Computed values

* hexagonal ordered MoS0.5Te1.5 (P-6m2), point defect Mo(Te)^0 (site 1 of 3), supercell of 48 atoms: DFT (r2SCAN) (remark: doubtful: the moment doesn't fit the electron count, so bands are partly filled on this k-mesh) total magnetic moment per cell 1.25 μ_B, maximum atom-resolved spin moment 1.085 μ_B
* rhombohedral AgF2H (R-3m), point defect Va(F)^0, supercell of 32 atoms: DFT (PBEsol) (remark: doubtful: the moment doesn't fit the electron count, so bands are partly filled on this k-mesh) total magnetic moment per cell 0.556 μ_B, maximum atom-resolved spin moment 0.068 μ_B
* trigonal Pt3S8V (P-3m1), point defect Bi(Pt) (site 1 of 2), site fraction 1/9: rVV10 (remark: doubtful) total magnetic moment per cell 3.46 μ_B
* rhombohedral Cs2Cu3F12Hf (R-3m), point defect Cs(i)^0, supercell of 36 atoms: DFT (r2SCAN) (remark: not the ground state) total magnetic moment per cell 5 μ_B, maximum atom-resolved spin moment 0.714 μ_B
* orthorhombic Mo3S4Se4W (Pmm2), point defect Bi(Se) (next to 3 Mo), site fraction 1/8: rVV10 total magnetic moment per cell 0.936 μ_B, maximum atom-resolved spin moment 0.140 μ_B
* monoclinic B2Ba2ClO6Y (P2_1/m), point defect Va(Ba)^0 (15-fold site), supercell of 48 atoms: WC (remark: doubtful: the moment doesn't fit the electron count, so bands are partly filled on this k-mesh) total magnetic moment per cell 1.752 μ_B, maximum atom-resolved spin moment 0.363 μ_B
* beta-O3Te, vanadium replacing Te, site fraction 1/8: r2SCAN+D3(BJ) total magnetic moment per cell 1 μ_B, maximum atom-resolved spin moment 0.122 μ_B
* c-In2O3, point defect Be(In) (site 2 of 2), site fraction 1/16: vdW-DF2 total magnetic moment per cell 0.999 μ_B, maximum atom-resolved spin moment 0.226 μ_B
* orthorhombic MgO3Zn2 (Amm2), point defect Va(Mg)^0 (site 2 of 2), supercell of 24 atoms: DFT (LDA) (remark: doubtful: the moment doesn't fit the electron count, so bands are partly filled on this k-mesh) total magnetic moment per cell 1.798 μ_B, maximum atom-resolved spin moment 0.387 μ_B
* tetragonal Bi2O2Se (I4/mmm), point defect Ru(Bi), with 6.25% ruthenium: DFT (r2SCAN) total magnetic moment per cell 5 μ_B, maximum atom-resolved spin moment 3.328 μ_B
* orthorhombic Ba2In3SnZn4 (C222), point defect Co(Zn) (site 2 of 3), site fraction 1/12: DFT (r2SCAN) (remark: doubtful) total magnetic moment per cell 1.909 μ_B
* monoclinic Cu2S2Se2SiZn (C2), point defect Cl(S), with 25% chlorine: DFT (r2SCAN) total magnetic moment per cell 1 μ_B, maximum atom-resolved spin moment 0.263 μ_B
* rhombohedral GeHgI6K2 (R3), point defect Bi(Hg), site fraction 1/4: mTASK total magnetic moment per cell 1 μ_B, maximum atom-resolved spin moment 0.377 μ_B
* rhombohedral CMn2Zn (R-3m), point defect Ge(C), site fraction 1/7: DFT (PBEsol) (remark: doubtful) total magnetic moment per cell 27.19 μ_B
* monoclinic ZrO2 (P21/c), Ag substituting for Zr, 1 in 8: TM total magnetic moment per cell 0.999 μ_B, maximum atom-resolved spin moment 0.294 μ_B
* Mn3Al9Si (P63/mmc), Ga substituting for Al (13-fold site), 1 in 18: DFT (r2SCAN) (remark: doubtful: the moment doesn't fit the electron count, so bands are partly filled on this k-mesh) total magnetic moment per cell 10.44 μ_B, maximum atom-resolved spin moment 2.018 μ_B